We ran r2SCAN on CaMg4Ag2 (P42/mnm) and found that its density of states within about 0.4 eV of the Fermi level is 0.396 states/eV per atom. We ran r2SCAN+D3(BJ)-ATM on a (100) slab of IrTaO4 (C2/m) (thickness t = 17.8 Å) and found that its surface energy is 1.78 J/m². We ran N12 on a (001) slab of Al4CoY2Ge2 (I4/mmm) (thickness t = 9.7 Å) and found that its surface energy is 1.18 J/m². We ran BEEF-vdW on a (100) slab of NbHf3CN2 (I4mm) (thickness t = 11.2 Å) and found that its density of states within about 0.2 eV of the Fermi level is 0.462 states/eV per atom. When ScY5N6 (C2/m) is calculated with r2SCAN (remark: doubtful), the mean electron mass is 0.22 electron masses. When Mg substituting for Ti in ZrTi6Sb6 (P6/mmm) (1 in 12) is calculated with r2SCAN, the density of states within about 0.4 eV of the Fermi level is 0.515 states/eV per atom. When CoCaO2 (Cmmm) is calculated with r2SCAN (remark: doubtful), the energy of formation is -2.03 eV per atom. When Ni2Ti4P3 (Amm2) is calculated with HSEsol, the density of states within about 0.4 eV of the Fermi level is 0.367 states/eV per atom. When PdRuCrNb5 (Pmm2) is calculated with PBEsol, the mean distance from Nb to its 14 nearest neighbours is 2.932 Å. We ran MS-PBEl on ordered Hf0.5Zr0.5IrSn (Pmn2_1) (remark: doubtful: it includes the strain energy of another functional's geometry) and found that its energy of formation is -0.61 eV per atom. When a (100) slab of CuPd6As (I4/mmm) (thickness t = 10.1 Å) is calculated with HSE06, the density of states within about 0.2 eV of the Fermi level is 0.476 states/eV per atom. When Na substituting for Gd in hexagonal Gd2O3 (P-3m1) (25% Na) is calculated with TASK, the net spin moment of the cell is 19 μB and the largest spin moment on one atom is 6.753 μB. We ran optB88-vdW on ordered YTa0.5Nb0.5O4 (C2) and found that its energy of formation is -3.69 eV per atom. When the point defect Te(Zn) (6-fold site) in ordered inverse spinel TiZn2O4 (1-in-8 replacement) is calculated with rev-vdW-DF2+U, the net spin moment of the cell is 2.001 μB and the largest spin moment on one atom is 0.912 μB. We ran MGGAC on the point defect Ni(Pt)× in Al4NiPtRh2 (R-3m) (supercell of 32 atoms) and found that its density of states within about 0.4 eV of the Fermi level is 0.497 states/eV per atom. When the point defect Ti(Si) in thortveitite-type Y2Si2O7 (1-in-6 replacement) is calculated with OFR2, the theoretical widest gap near the Fermi level is 4.723 eV and the theoretical gap between filled and empty levels is 4.723 eV. We ran MACE-MPA-0 (machine-learned potential) on the point defect Zr(Y) (5-fold site) in Y4C5 (Pbam) (1-in-16 replacement) and found that its substitution energy is -0.20 eV. We ran r2SCAN on a (100) slab of FeCa4O5 (I4/m) (thickness t = 14.7 Å) and found that its electron affinity is 0.97 eV. When Cu4GaFe3S8 (C2) is calculated with HSE06 (remark: not the ground state), the net moment is 0.94 μB per atom. We ran HSE12s on the point defect V(Al)× (next to 8 Al and 4 Ga) in Al7Ga5 (C2/m) (supercell of 36 atoms) and found that its density of states within about 0.4 eV of the Fermi level is 0.334 states/eV per atom. When InSbS (Cm) is calculated with LDA, the theoretical smallest direct gap is 0.867 eV. When the point defect H(O) (6-fold site) in TiNaCsO3 (Cmcm) (1-in-18 replacement) is calculated with RS-DDH (remark: doubtful), the theoretical widest gap near the Fermi level is 3.535 eV. We ran HSE06 on OsRbCsO4 (I-4) and found that its bulk modulus is 14 GPa. When Ni2Ti13 (P-1) is calculated with AM05, the density of states within about 0.4 eV of the Fermi level is 1.357 states/eV per atom.